Compound & Symmetry & System & Theory & Remark & Formation energy [eV] \\
\hline
ZnHg$_4$CdS$_6$ & Cm & neutral Cu interstitial, 36-site supercell, all Δμ = 0 relative to the elemental phases & DFT-HSE06 & doubtful: it includes the strain energy of another functional's geometry & 1.72 \\